compound & case & method & remark & effective coordination number of Ho & average length of bonds to Ho [Å] & effective coordination number of Hf & average length of bonds to Hf [Å] & effective coordination number of Zr & average length of bonds to Zr [Å] \\
\hline
polar orthorhombic (Pca21) Hf$_{0.5}$Zr$_{0.5}$O$_2$ with Ho on 18.8% of the cation sites and compensating vacancies on 4.69% of the O sites & relaxed lattice parameters and positions (zero stress), one Hf$_{13}$Zr$_{13}$Ho$_6$O$_{61}$ SQS, no configurational averaging & r2SCAN+rVV10 & the polar phase is strongly distorted; a more distorted form of the stress-free polar phase is lower & 6.7 & 2.282 & 6.5 & 2.123 & 6.4 & 2.137 \\